{"formula": "H_i in a melt-quenched a-InGaZnO₄ model, dT/dt = -3 K/ps during the quench", "case": "sample mean, EF at the conduction-band edge, referenced to ½H₂", "xc": "DD-PBE0", "remark": "a learned potential made the glass; not checked against measurements", "E_f at the most stable site (q = +1) [eV]": -0.57, "minimum formation energy across sites in the -1 charge state, excluding non-hydride configurations at -1 [eV]": 0.39}
{"formula": "3C-SiC", "sg": "F-43m", "case": "Sr on Si's site, charge +2, 2 unpaired electrons, no free-carrier scattering", "xc": "r²SCAN + T-matrix and Boltzmann transport", "remark": "this method missed its lab check on dopants that give free carriers; the defect's scattering is probably a little low; leaves out scattering by the defect's spin or reorientation; may not be converged in the phonon mesh", "number density of defects degrading the 300 K lattice thermal conductivity by 10% [per cm³]": 2.5e+18, "number density of defects degrading the 300 K lattice thermal conductivity by 50% [per cm³]": 4.4e+19}
{"formula": "uncovered (0001) face of ruthenium", "case": "O atom (bonded to C, and to Ru of the surface; one of 2 alike) of intact adsorbed CO2, at a coverage of 0.99/nm²", "xc": "r²SCAN on r²SCAN+rVV10 geometries", "initial-state Bader charge of O (no core hole) [e]": -1.09, "QTAIM charge of O in the presence of the core hole, including the hole's charge [e]": -0.73, "gain in QTAIM electron population of the adsorbate due to the core hole (exaggerates the charge transfer)": 0.76}
{"formula": "substitutionally Pb-doped Σ5 (210)[001] symmetric tilt GB in fcc Cu", "case": "1 Pb/(0.14 nm² GB), tension ⊥ GB, T = 0 K, fixed lateral cell, 30-site bicrystal, min. width 3.6 Å, GB–GB distance 12 Å, ε vs. clean bicrystal length, tension > 0", "xc": "RPBE", "remark": "not fully relaxed", "tensile stress at 21.75% strain [GPa]": 4.2, "tensile stress at 22.5% strain [GPa]": 4.5, "tensile stress at 24% strain [GPa]": 4.6}
{"formula": "gas-phase reaction Al(iPr-amd)(C2H5)2 → AlH(iPr-amd)(C2H5) + C2H4", "case": "iPr-amd: N,N'-diisopropylacetamidinate", "xc": "r²SCAN+rVV10//PBE0-D3(BJ)", "remark": "the same calculation in ωB97M-V missed its lab check", "heat of reaction, ΔH, at 298 K [kJ/mol]": 128.5}
{"formula": "the third transition state in the aqueous cleavage of the Si-O bond of Si(NH2)2(OH)-OSiH3 (a cluster model of silicon oxynitride) by HF", "case": "3 further explicit waters, etchant at 1 mol/L, associative path; at this point: 3 H transfers", "xc": "B3LYP-D4/C-PCM", "internuclear distance of the scissile Si–O bond to the leaving group [Å]": 1.730, "modulus of the imaginary frequency ωi [1/cm]": 652}
{"formula": "ordered Hf₀.₅Zr₀.₅O₂", "sg": "P2₁", "case": "Cu at the Hf position (CuHf), ordered phase of the alloy", "xc": "DD-RSH-CAM", "remark": "less sure for a partly filled d or f shell; this method missed its lab check", "(+/2-) transition level above the valence band [eV]": 1.84, "(+/2-) transition level below the conduction band [eV]": 4.90, "(2-/3-) triple acceptor level above the valence band [eV]": 5.41, "(2-/3-) triple acceptor level below the conduction band [eV]": 1.33}
{"formula": "α-quartz SiO₂", "case": "H–H complex (Hᵢ–Hᵢ), charge state 0", "xc": "r²SCAN", "mean Bader charge on 2 O atoms at 4.6 Å from the defect centre [e]": -1.62, "mean Bader charge on 2 Si atoms at 5.8 Å from the defect centre [e]": 3.23}
{"formula": "B at the coincidence interface of Ru(0001) with Ta-terminated WC-type TaN(0001)", "case": "one solute atom per 1.01 nm², matched at 16:13 surface cells, rotated by 13.9°, TaN strained by 2.2% and 2.2%", "xc": "r²SCAN", "remark": "this method missed its lab check; an idealized interface, with no sites tried inside the TaN; the host has moments that may be an artifact; the conductor would break within itself first", "Rice-Wang ΔW_sep per solute, solute retained on the cleaved TaN surface (< 0 embrittling) [eV]": 0.35, "segregation-induced change in W_sep per unit area (solute staying on the TaN fracture surface) [J m⁻²]": 0.06}
{"formula": "the second transition state in the aqueous cleavage of the Si-Si bond of SiH2(OH)-SiH2OH (a cluster model of silicon) by F⁻", "case": "3 further explicit waters, etchant at 1 mol/L, associative path; at this point: Si-Si breaks", "xc": "B3LYP-D4/C-PCM", "distance between the central Si and the leaving Si [Å]": 3.082, "modulus of the imaginary frequency ωi [1/cm]": 98}
{"formula": "AlN (wurtzite), Ca content 16.7% and Ta content 8.33% of cation sites", "case": "fully relaxed Al₃₆Ca₈Ta₄N₄₈ supercell, one special quasi-random structure", "xc": "LDA", "√(C33^D/ρ) [km s⁻¹]": 8.15}
{"formula": "AlN", "sg": "P6₃mc", "case": "silicon replacing nitrogen at the prismatic stacking fault on the (112̄0) plane, R = 1/2[11̄01], q = -1", "xc": "PBEsol on r²SCAN geometries", "remark": "not checked against measurements", "segregation energy at the site closest to the fault plane (negative = bound) [eV]": -1.259}
{"formula": "clean (111) facet of Pt", "case": "reaction Mo(PhEt)2 → C16H19Mo* + H* (by C-H scission; Mo(PhEt)2 = bis(ethylbenzene)molybdenum), in-plane cell area 1.07 nm², pressure of the gas 10 Pa", "xc": "transition-state theory on r²SCAN+rVV10", "remark": "this method missed its lab check on sticking probabilities; crowded by its periodic images; the adsorbed molecule has a nearly broken bond; with estimated vibrations", "Arrhenius Ea of the reaction from the adsorbed state at 250 °C [eV]": 1.25, "base-10 logarithm of the Arrhenius A factor for reaction from the adsorbed precursor state in s⁻¹ at 250 °C": 15.4, "log10 of the rate constant from the adsorbed state in s⁻¹ at 250 °C": 3.4}
{"formula": "H-terminated Ge(110) except at the reaction site", "case": "reaction H2O(g) → OH* + H* (dissociative adsorption) at two bonded surface atoms (bare Ge and bare Ge), 1.36 nm² simulation cell", "xc": "HSE06-D3(BJ)//r²SCAN+rVV10 with a CCSD(T) cluster correction", "remark": "not checked against measurements", "precursor-state adsorption energy before reaction (negative = bound) [eV]": -0.64, "reaction energy ΔE, separated reactants → product [eV]": -1.42}
{"formula": "SiF₄ adsorbed on fluorinated monoclinic HfO₂(001) with 7.6 bridging F per nm²", "case": "molecular adsorption, coverage 0.95 nm⁻²", "xc": "RPBE-D3//r²SCAN+rVV10", "remark": "not checked against measurements; one of several forms of this termination; the surface is metastable, as it has a lower form; at best metastable, as a reacted form is lower in r2SCAN+rVV10", "adsorption energy, negative when adsorption is favourable [eV]": -0.44}
{"formula": "amorphous oxide with a metal composition of In:Ga:Zn = 1:3:2", "case": "Ga atom (neighbours O at 1.81, 1.84, 1.86 and 1.87 Å; nearest metal Ga at 3.11 Å; 4.71 Å from the defect) at an O vacancy holding one H (charge 0; as H on metal; the missing O was bonded to 2 Ga and 1 Zn; nearest metals Ga at 1.6 Å, Ga at 1.9 Å, Zn at 2.2 Å, Ga at 3.2 Å and Ga at 3.3 Å)", "xc": "HSE06 on r²SCAN geometries", "remark": "a learned potential made the glass; this form is never the stable one in HSE06", "l = 0 component of the spin population in the atom's PAW augmentation sphere [electrons]": 0.002, "p spin population ρp inside the atom's PAW sphere [electrons]": 0.003, "atomic d spin population ρd within the PAW radius [electrons]": 0.001}
{"formula": "gaseous CClBrI", "case": "name: bromochloroiodomethyl radical", "xc": "CCSD(T)//ωB97X-D3(BJ)", "adiabatic ionization potential [eV]": 7.75}
{"formula": "AbbA BcA stacking configuration of the parallel ZrS₂-on-GaSe bilayer", "case": "stacking sequence read from the bottom up, capital letters denote anions, lattice-matched by strain", "xc": "optB86b-vdW", "remark": "not checked against measurements", "theoretical VBM–CBM gap [eV]": 0.62}
{"formula": "diamond cubic Si", "case": "substitutional Au atom (AuSi), M_tot = 2 μ_B at q = +1, M_tot = 1 μ_B at q = 0", "xc": "DD-r²SCAN + one-dimensional multiphonon theory with HSE06 coupling", "remark": "the spin is unsure; the carrier changes its orbital on the way; from an extrapolated curve; such values missed their lab check badly, and real capture can be far faster", "direct MPE hole capture cross section at room temperature (initial charge 0) [cm²]": 5.8e-15}
{"formula": "reaction Ir(acac)3(g) + 57/2 O3(g) → Ir(s) + 9 CO2(g) + 6 CO(g) + 57/2 O2(g) + 21/2 H2O(g)", "case": "acac: acetylacetonate", "xc": "rev-vdW-DF2", "remark": "this method missed its lab check, putting depositions too far uphill", "reaction energy from total electronic energies [eV]": -89.45, "reaction free energy at 200 °C with each gas at 1 bar [eV]": -107.04, "reaction free energy at 300 °C with each gas at 1 bar [eV]": -110.68, "reaction free energy at 400 °C with each gas at 1 bar [eV]": -114.25}
{"formula": "pristine (100) surface of TiN", "case": "reaction [C2H3O2]* + Ru(chd)(CO)3 → [C2H3O2]Ru(chd)(CO)2* + CO (Ru(chd)(CO)3 = tricarbonyl(1,3-cyclohexadiene)ruthenium) at a full inhibitor layer of acetic acid (bound by AcOH → C2H3O2* + ½ H2; 5.6 per nm²), less one molecule per cell,, in-plane cell area 1.78 nm², pressure of the gas 10 Pa", "xc": "transition-state theory on rev-vdW-DF2//r²SCAN+rVV10", "remark": "not checked against measurements; from a constrained structure, not a true saddle; its electronic state is in doubt; with estimated vibrations", "log10 of the rate constant from the adsorbed state in s⁻¹ at 250 °C": -20.5}
{"formula": "monoclinic P21/c ZrO₂ doped with 12.5% Ti on the cation sites", "case": "epitaxially strained to the (001) plane of the polar phase at +2% biaxial strain, in its own lowest-energy orientation, single Zr₂₈Ti₄O₆₄ SQS", "xc": "PBEsol", "remark": "not checked against measurements", "mean static relative permittivity at constant strain": 22.6, "strain-clamped static permittivity along the film normal, with both the long axis and the twofold axis in the plane of the film": 26.4, "mean optical dielectric constant": 5.52, "smallest principal component of the clamped static dielectric tensor": 18.1, "intermediate principal component of the static permittivity tensor (clamped)": 23.0, "largest principal static εr at constant strain": 26.5}
{"formula": "intermediate of the gas-phase reaction Hf(N(CH3)2)4 + cyclo[NHSiH2NHSiH2] → Hf(NHSiH2NHSiH2N(CH3)2)(N(CH3)2)3", "case": "singlet, with both the old and the new bonds; second reactant: a molecular model of a silazane ring of two Si; surface modeled: silicon nitride", "xc": "PW6B95-D3(BJ)//ωB97X-D3(BJ)", "remark": "not checked against measurements; a structure keeps a stray imaginary mode", "enthalpy relative to the separated reactants at 298 K [kJ/mol]": -86.5}
{"formula": "Mo", "sg": "Im3̄m", "case": "Ti_Mo-H_i pair, 108 atoms in the defect-free supercell", "xc": "RPBE on rescaled r²SCAN geometries", "remark": "not checked against measurements", "binding energy Eb in the most energetically favorable arrangement identified (positive values indicate attraction) [eV]": 0.212}